Computed values

Formula & Space group & Functional & Enthalpy of formation [eV/atom] \\
\hline
ytterbium gallium garnet (Yb3Ga5O12) & - & DFT (r2SCAN) & -2.7 \\
Li3Tb2YS6 & No. 12 & DFT (r2SCAN) & -2.1 \\
La2AuZn2 & No. 12 & DFT (r2SCAN) & -0.5 \\
SrLaFe2O6 & No. 155 & r2SCAN+U & -2.5 \\
KCr2Te4 & No. 10 & r2SCAN+rVV10 & -0.6 \\
La2Pd5Zn & No. 107 & DFT (r2SCAN) & -0.7 \\
Ba2UNbO6 & No. 12 & r2SCAN+U & -3.3 \\
Ba2Cu(AsO4)2 & No. 12 & r2SCAN+U & -2.1 \\
Ti3Rh2Pt & No. 123 & DFT (r2SCAN) & -0.8 \\
Si3O2Cl8 & No. 62 & r2SCAN+rVV10 & -1.8 \\
CsRb2ZnCl5 & I4/mcm & r2SCAN+rVV10 & -2.1 \\
Li3BiO3 & No. 2 & DFT (r2SCAN) & -1.8 \\
Ag2ScTe3 & No. 12 & r2SCAN+rVV10 & -0.6 \\
Ce3Pd4Si4 & Immm & DFT (r2SCAN) & -0.9 \\
ZrPd5Au2 & No. 55 & DFT (r2SCAN) & -0.5 \\
ZnMn2Br6 & No. 15 & r2SCAN+U+rVV10 & -1.1 \\
LaAg5 & No. 216 & DFT (r2SCAN) & -0.2 \\
Sc2InSi & No. 11 & DFT (r2SCAN) & -0.6 \\
ZrPdCuAl & No. 216 & DFT (r2SCAN) & -0.6 \\
TiNb3C4 & No. 65 & DFT (r2SCAN) & -0.7 \\
MgPd4Ag4 & No. 139 & DFT (r2SCAN) & -0.2 \\
RbK(BH4)2 & No. 166 & DFT (r2SCAN) & -0.5 \\
BaSrMgZn & No. 216 & DFT (r2SCAN) & -0.1 \\
Sc6Au5In & Immm & DFT (r2SCAN) & -0.8 \\